Simulation summary

B2S2O9, neutral O vacancy (site 5 of 5) in a sheet, 52-atom cell by vdW-DF3-opt2 (remark: doubtful) => EA 2.96 eV